Computed values

AuPt5Ca6 (Immm), (001)-oriented surface, slab thickness = 22.0 Å
functional: r2SCAN
mean distance to the closest neighbouring atom: 2.963 Å
slab thickness d between the centres of the outermost atoms: 19.94 Å
closest atom–atom distance: 2.865 Å

Co2NbMg (Fm-3m), (110)-oriented surface, slab thickness = 4.2 Å
functional: HSE06
calculated VBM–CBM gap: 0.00 eV